{"formula": "α-Al₂O₃", "case": "Ag at an interstitial site, charge +2, spin 1/2, about Ci symmetry, nucleus: O with 4 Al at 1.89 to 2.13 Å and 1 Ag at 2.18 Å, 2.18 Å from the atom with the most spin, mean of 2 alike", "xc": "r2SCAN on HSE06 geometries", "remark": "in a test radical the isotropic part was over 25% off the all-electron value", "isotropic hyperfine interaction with the oxygen-17 nucleus [MHz]": 6.58, "anisotropic ¹⁷O hyperfine coupling constant b (A∥ = a + 2b) [MHz]": 0.34}
{"formula": "baddeleyite-type HfO₂", "case": "W replacing Hf complexed with a vacant O site, charge -1, spin 3/2, on the O site with 3 Hf at a mean 2.08 Å, about C1 symmetry, nucleus: O with 2 Hf at 2.03 to 2.13 Å and 1 W at 2.07 Å, 2.07 Å from the atom with the most spin", "xc": "DD-PBE0 on HSE06 geometries", "isotropic hyperfine interaction with the oxygen-17 nucleus [MHz]": 1.30, "anisotropic ¹⁷O hyperfine coupling constant b (A∥ = a + 2b) [MHz]": 2.17, "electric quadrupole interaction constant eQV_zz/h of O-17 [MHz]": -2.28, "Voronoi atomic spin population ρ [electrons]": 0.124}